Ag2AuIn2Sb2 in P-1 by MS0 (remark: doubtful: it includes the strain energy of another functional's geometry) → energy of mixing ΔE_mix (reference states: Au3In2Sb2 and Ag3In2Sb2, both in space group C2/m) -6.812 meV atom⁻¹